At the PBEsol on HSE06 geometries level, Sn on P's site in zinc-blende GaP in F-43m (charge 0, spin 1/2, about C1 symmetry, nucleus: P with 4 Ga at 2.33 to 2.37 Å, 3.97 Å from the atom with the most spin) (remark: the isotropic part lacks core polarization; in a test radical the isotropic part was over 25% off the all-electron value) shows an isotropic ³¹P hyperfine coupling a of 17.7 MHz and an axial ³¹P hyperfine coupling b (A∥ = a + 2b) of 11.9 MHz.